Computed values

When *CH3CHCH2 → *CH3CHCH + *H on TaSi2(10-12) (Si-terminated) is calculated with r²SCAN+rVV10//rev-vdW-DF2 (remark: not checked against measurements), the surface reaction energy ΔE, each adsorbate in its own cell is -0.14 eV.

When the reaction CoH(tmeda)Cl* + H* → Co(tmeda)Cl* + H2* on Al/Co-terminated CoAl(110) (tmeda: tetramethylethylenediamine) is calculated with harmonic transition-state theory on rev-vdW-DF2 (remark: this method missed its lab check on barriers), the log10 of the reverse rate constant in s⁻¹ at 300 °C, per site at unit coverages is 7.1.

We ran PBE0-D3(BJ)//ωB97X-D3(BJ) on an intermediate minimum on the potential energy surface for the gas-phase ligand exchange Rh(CH2CHCH2)(CO)2 + AlCl3 → RhCl(CO)2 + Al(CH2CHCH2)Cl2 (singlet, with both the old and the new bonds) (remark: not checked against measurements) and found that its enthalpy at 298 K with respect to the infinitely separated reactants is -67.0 kJ mol⁻¹.

When the reaction Al-O-H* + Hf(NMe2)4 → Al-O-Hf(NMe2)3* + HNMe2 (next cycle's ligand exchange; following O-H* + AlMe3 → O-AlMe2* + CH4 and then O-AlMe2* + H2O → O-AlMe(OH)* + CH4 and then O-AlMe(OH)* + H2O → O-Al(OH)2* + CH4; the grafted Al is bonded to one O and one OH of the surface) on OH-terminated α-cristobalite SiO2(101), 4.9 single SiOH/nm² (1.63 nm² cell) is calculated with RPBE//r²SCAN+rVV10 (remark: not checked against measurements), the binding energy before reaction (negative if bound) is -0.47 eV and the reaction energy at the most stable site found, from separated reactants to separated products is -0.86 eV.

When the gas-phase reaction ZrCpCl3 → ZrCl3 + Cp is calculated with ωB97M-V//PBE0-D3(BJ) (remark: not checked against measurements), the ΔH_rxn at 298 K is 414.0 kJ mol⁻¹.

When the reaction [C4H9S]* + Ru(EtCp)2 → EtCp* + [C4H9S]Ru(EtCp) (Ru(EtCp)2 = bis(ethylcyclopentadienyl)ruthenium) at a full inhibitor layer of butanethiol (bound by BuSH + OH* → C4H9S* + H2O; 3.1 per nm²) on OH-terminated amorphous Ta2O5 (4.7 OH nm⁻²) (1.27 nm² cell, gas at 10 Pa) is calculated with transition-state theory on ωB97M-V//r²SCAN+rVV10 (remark: not checked against measurements; from a constrained structure, not a true saddle; one patch of a glass that a learned potential made; the slab has a lower form; with estimated vibrations), the log10(k/s⁻¹) from the adsorbed state at 250 °C is -18.5.

We ran harmonic transition-state theory on r²SCAN+rVV10//rev-vdW-DF2 on CHCHCHCC* dissociation to CHCHCH* + C2* on RuAl(100)-Al (remark: the same calculation in rev-vdW-DF2 missed its lab check on barriers; the barrier may be too low, as DFT didn't follow the whole path) and found that its log10 of the forward rate constant in s⁻¹ at 200 °C is 2.3, its log10 of the forward rate constant in s⁻¹ at 300 °C is 4.3, its log10 of the forward rate constant in s⁻¹ at 400 °C is 5.7 and its log10 of the reverse rate constant in s⁻¹ at 300 °C, per site at unit coverages is 4.4.

We ran HSE06 (partly with r²SCAN force constants) + T-matrix and Boltzmann transport on Nb_Hf in monoclinic hafnium oxide (charge +1, no free-carrier scattering, 1e20 defects/cm³, averaged over directions) (remark: the same calculation in r2SCAN missed its lab check on dopants that give free carriers; the host's anharmonic force constants fit less well than usual) and found that its lattice thermal conductivity at 300 K with defect scattering from the mass difference only is 12.6 W/(m K).

We ran ωB97M-V//ωB97X-D3(BJ) on the gas-phase ion-pair formation e⁻ + BMe(OEt) → B(OEt)⁺ + CH3⁻ + e⁻ (remark: not checked against measurements) and found that its thermochemical threshold E_th(0 K) is 11.06 eV.

When CH3N(CH)CH2* on Al/Rh-terminated RhAl(110) is calculated with r²SCAN+rVV10//rev-vdW-DF2 (remark: the same calculation in rev-vdW-DF2 missed its lab check), the formation energy relative to CH4(g), NH3(g) and H2(g) is 3.46 eV.

We ran B2GP-PLYP-D3(BJ)//ωB97X-D3(BJ) on the gas-phase dissociation InHMeCl → InMeCl + H (remark: not checked against measurements) and found that its D_0 is 2.78 eV.

When Zn_Si in Si (silicon) (in its lowest form at each charge) is calculated with HSE06 (remark: the spin is unsure), the algebraically smallest eigenvalue of P_ij, the elastic dipole tensor, in the 0 charge state (positive if the crystal expands) is -0.4 eV, the P_2 (q = 0), elastic dipole tensor eigenvalue with P_1 ≤ P_2 ≤ P_3 (positive for expansion) is -0.4 eV and the highest principal component of the elastic dipole tensor, P_max (charge state 0, positive for expansion of the host) is 7.4 eV.

When a Zn atom (bonded to 4 O; 3.65 Å from the defect) at interstitial H (charge -1; as a hydroxyl; nearest metals Zn at 2.5 Å, Ga at 2.7 Å, Ga at 2.8 Å, Zn at 2.8 Å and In at 2.9 Å) in a-InGaZnO4 (cooling rate 3 K/ps) is calculated with LAK on r²SCAN geometries (remark: such values missed their lab check; a learned potential made the glass; metals trap two of the electrons, and in HSE06 such forms are almost never as stable as charge +1), the zinc-67 quadrupolar coupling C_Q is -11.3 MHz.

When the reaction CCHC(C)CHCHCC* → CCHCHC(C)CHC* + C* on Ru(0001) is calculated with optB88-vdW//rev-vdW-DF2 (remark: the same calculation in rev-vdW-DF2 missed its lab check), the activation energy (E_a) relative to the adsorbed reactant state is 0.92 eV.

We ran r²SCAN+rVV10 on rescaled rev-vdW-DF2 geometries on a single W-for-Ni substitution 4.2 Å under the mixed Al–Ni termination of NiAl(110) (remark: the same calculation in rev-vdW-DF2 missed its lab check on pure metals) and found that its substitution energy of W for Ni relative to solid W and ferromagnetic bulk Ni is 2.59 eV.

We ran ωB97M-V//ωB97X-D3(BJ) on the gas-phase dissociation Hthd⁻ → thd⁻ + H (parent molecule: 2,2,6,6-tetramethyl-3,5-heptanedione (enol), thd: the neutral radical of the 2,2,6,6-tetramethyl-3,5-heptanedionato ligand) (remark: not checked against measurements; more diffuse functions might bind the anion more; the ion is at best metastable; a dipole-bound anion wouldn't show in this basis) and found that its ΔE of dissociation at 0 K is 1.35 eV.